{"compound": "Cr2(CN2)3", "space_group": "No. 167", "system": "(01-12) surface plane, outermost layer N, subsurface C, from the bulk band edges", "method": "DFT (r2SCAN)", "EA [eV]": 4.37}